compound  system  method  remark  log10 of the net rate per site in s⁻¹ at 150 °C, for this reaction in the absence of competing ones  log10 of the net rate per site in s⁻¹ at 250 °C, for this reaction in the absence of competing ones  log10 of the net rate per site in s⁻¹ at 350 °C, for this reaction in the absence of competing ones  log10 of the net rate per site in s⁻¹ at 450 °C, for this reaction in the absence of competing ones
amorphous SiO₂ surface bearing 4.1 OH groups per nm²  reaction OH* + triazole → C2H2N3* + H2O (triazole = 1,2,4-triazole), lateral cell area 1.45 nm², under 10 Pa of gas  transition-state theory on HSE06-D3(BJ)//r2SCAN+rVV10  r2SCAN+rVV10 missed its lab check on sticking probabilities; one patch of a glass that a learned potential made; the slab has a lower form  -5.7  -4.3  -3.9  -3.5